r²SCAN on r²SCAN+rVV10 geometries run on clean C54-TiSi2(001) slab, surface Ti atom (bonded to 8 Si, and to Cl and Zr of the adsorbate; level with the adsorbate-free surface's top heavy atom; one of 2 alike) beside intact adsorbed ZrCl4, coverage 0.64 per nm² (remark: the thin slab distorts; the surface is metastable, as it has a lower form; partly dissociated, with a bond stretched by over 18%) finished: Bader charge of Ti (ground state) = 1.32 e, Bader charge of Ti (with the core hole, counting its charge) = 0.92 e
r²SCAN on r²SCAN+rVV10 geometries run on clean (100) surface of TiN, surface Ti atom (bonded to 5 N, and to N of the adsorbate; level with the adsorbate-free surface's top heavy atom; one of 3 alike) beside intact adsorbed Ta(NMe2)5, coverage 0.86 per nm² finished: Bader charge of Ti (ground state) = 1.85 e, Bader charge of Ti (with the core hole, counting its charge) = 1.48 e, range of the initial-state Ti 2p3/2 shifts over the like atoms (highest less lowest) = 0.19 eV
r2SCAN run on anatase TiO2 [I41/amd, No. 141], oxygen–titanium divacancy (V_O–V_Ti), charge -2 (remark: HSE06 may give another structure) finished: Bader charge of Ti (one atom 3.1 Å from the defect's centre) = 2.25 e, Bader charge of Ti (mean over 2 atoms 3.2 Å from the defect's centre) = 2.30 e, Bader charge of Ti (one atom 3.3 Å from the defect's centre) = 2.31 e, Bader charge of O (one atom 3.3 Å from the defect's centre) = -1.19 e, Bader charge of O (mean over 3 atoms 3.4 Å from the defect's centre) = -1.18 e, Bader charge of O (one atom 3.6 Å from the defect's centre) = -1.19 e